First-principles data

We ran AM05 on WOs3 [Pmmn] and found that its mean density of states in a window of roughly ±0.2 eV centred on EF is 0.788 states/eV per atom.
In the lab, unstrained Co2MnSi (L21, Fm-3m) shows an ordered moment of 3.6 μB (for Mn). We ran SCAN on Heusler Co2MnSi [#225] (biaxially strained by +0.8% in the (001) plane) and found that its mean density of states in a window of roughly ±0.2 eV centred on EF is 0.281 states/eV per atom, its mean Fermi velocity ⟨vF⟩ is 5.567 10⁵ m/s, its spin polarization P close to the Fermi level is 99.49 % and its maximum local spin moment is 3.123 Bohr magnetons.
When Cr3Si-type PtMo3 (under 5 GPa) is calculated with AM05, the mean density of states in a window of roughly ±0.2 eV centred on EF is 0.988 states/eV per atom.
When LiYbCd [P-6m2] (-4.5% uniaxial strain along [11-20]) is calculated with rMS-RPBEl, the mean density of states in a window of roughly ±0.2 eV centred on EF is 0.670 states/eV per atom.